{"formula": "Nb-doped (101̄1)[12̄10] symmetric tilt GB in hcp Ru", "case": "one solute atom per 0.66 nm²", "xc": "RPBE", "remark": "the same calculation in r2SCAN missed its lab check", "segregation energy at the most stable site, relative to a substitutional site in bulk Ru (negative = favorable segregation) [eV]": -0.37}